DFT (r2SCAN) gives LiNb3Rh4Bi4 (I-42m) a number of 4d electrons per niobium atom in filled states of 4.1, an occupied Nb 4d band center relative to the valence band maximum of -2.24 eV, a number of 4d electrons per rhodium atom in filled states of 8.4, an occupied Rh 4d band center relative to the valence band maximum of -2.84 eV, a number of 6s electrons per bismuth atom in filled states of 1.6 and an occupied Bi 6s band center relative to the valence band maximum of -11.41 eV.
DFT (r2SCAN) predicts that NiPdPtCu (P4mm) has a number of 3d electrons per nickel atom in filled states of 8.7, a Ni 3d-band center vs. EF (occupied states) of -2.23 eV, a number of 4d electrons per palladium atom in filled states of 9.4, a Pd 4d-band center vs. EF (occupied states) of -2.97 eV, a number of 5d electrons per platinum atom in filled states of 9.1 and a Pt 5d-band center vs. EF (occupied states) of -3.51 eV.
r²SCAN+rVV10 gives MnSbTe (P2_1/c) a number of 3d electrons per manganese atom in filled states of 5.4, a Mn 3d-band center vs. EF (occupied states) of -3.73 eV, a number of 5s electrons per antimony atom in filled states of 1.8, a Sb 5s-band center vs. EF (occupied states) of -9.35 eV, a number of 5p electrons per antimony atom in filled states of 3.5 and a Sb 5p-band center vs. EF (occupied states) of -3.03 eV.
r²SCAN+rVV10 gives C11H7AuIN (P-1) a number of 2p electrons per carbon atom in filled states of 2.8, an occupied C 2p band center relative to the valence band maximum of -4.84 eV, a number of 5p electrons per iodine atom in filled states of 5.5 and an occupied I 5p band center relative to the valence band maximum of -1.24 eV.
DFT (r2SCAN) gives SrPdGa2Ge (Cmcm) a number of 4s electrons per germanium atom in filled states of 1.4, a Ge 4s-band center vs. EF (occupied states) of -8.54 eV, a number of 4p electrons per germanium atom in filled states of 3.1 and a Ge 4p-band center vs. EF (occupied states) of -3.14 eV.
DFT (r2SCAN) predicts that Zr3FeCo8 (R3m) has a number of 4d electrons per zirconium atom in filled states of 3.3, a Zr 4d-band center vs. EF (occupied states) of -2.71 eV, a number of 3d electrons per iron atom in filled states of 6.6, a Fe 3d-band center vs. EF (occupied states) of -3.29 eV, a number of 3d electrons per cobalt atom in filled states of 7.8 and a Co 3d-band center vs. EF (occupied states) of -2.62 eV.
DFT (r2SCAN) predicts that Mg3Rh2Sn2 (R-3m) has a number of 4d electrons per rhodium atom in filled states of 8.7, a Rh 4d-band center vs. EF (occupied states) of -2.41 eV, a number of 5s electrons per tin atom in filled states of 1.5, a Sn 5s-band center vs. EF (occupied states) of -8.03 eV, a number of 5p electrons per tin atom in filled states of 3.3 and a Sn 5p-band center vs. EF (occupied states) of -3.27 eV.
DFT (r2SCAN) gives Sr2Zn3Ga4Al (P-4m2) a number of 3p electrons per aluminum atom in filled states of 2.4 and an Al 3p-band center vs. EF (occupied states) of -3.56 eV.